Calculated properties

aluminum sulfide (Al2S3) (C2/m), (100) slab, 22.3 Å thick layer by LAK => CBM depth below vacuum 4.16 eV
MgZn3S3Se (P3m1), (11-20) slab, 7.8 Å thick layer by PBEsol => CBM depth below vacuum 3.52 eV
ordered MoSe1.5Te0.5 (Pm), two-dimensional (2D) nanosheet, 1 ML by LDA (remark: doubtful) => CBM depth below vacuum 5.20 eV
AgBS2 (P21), (100) surface, 13.0 Å film by r2SCAN (remark: doubtful: this method may have relaxed the cell to another structure than the given one) => CBM depth below vacuum 3.78 eV